First-principles data

[rSCAN] cubic MgScAg2 [Fm-3m]: formation energy = -0.28 eV per atom
[LDA] monoclinic Ga4Ge4TeS3 [Pm]: formation energy = -0.39 eV per atom
[PET-OMat-S (machine-learned potential)] tetragonal Zr2MoIn [P4/mmm]: formation energy = -0.23 eV per atom
[PBEsol] tetragonal CaSc2Au3 [P4/mmm]: formation energy = -0.81 eV per atom
[r2SCAN-L] Hf3TaC4 [Pmmm]: formation energy = -1.05 eV per atom
[r²SCAN] orthorhombic NbVIr2O8 [Immm]: formation energy = -1.85 eV per atom
[PBEsol] monoclinic Hg4ZnSTe4 [Cm]: formation energy = -0.21 eV per atom
[LDA] ZrTaGa [P4/nmm]: formation energy = -0.44 eV per atom